BiIn₇Sb₂Te₆ (No. 1) by HSE06 => theoretical energy band gap 0.94 eV
GeHg₂Se₄ (No. 121) by DD-RSH-CAM with spin-orbit coupling => theoretical energy band gap 1.54 eV; vs experimental value: GeHg2Se4 (low-temperature tetragonal, I-4): band gap 1.17 eV
Na2AuP (C2/c) by HSE06 => theoretical energy band gap 1.04 eV
cinnabar-type HgTe by r²SCAN+D4 => theoretical energy band gap 0.78 eV; vs experimental value: HgTe (F-43m): band gap 0.0 eV (300 K)
Li₂O₉Ti₄ (No. 165) by HSE06 => theoretical energy band gap 4.68 eV
IrRh₃S₆ (No. 2) by HSE06 => theoretical energy band gap 1.22 eV
MgP₂Zn₂ (No. 164) by DD-r²SCANH with spin-orbit coupling => theoretical energy band gap 1.37 eV
AgOCN (P21/m) by HSE06 => theoretical energy band gap 4.43 eV
B₂BaC₈ (No. 38) by HSE06 => theoretical energy band gap 0.27 eV
Cu5Si3 (Pbam) by r2SCAN => theoretical energy band gap 0.00 eV
B₆GdMgRu (No. 51) by r2SCAN => theoretical energy band gap 0.00 eV
La3YO6 (Ia-3) by HSE06 => theoretical energy band gap 4.55 eV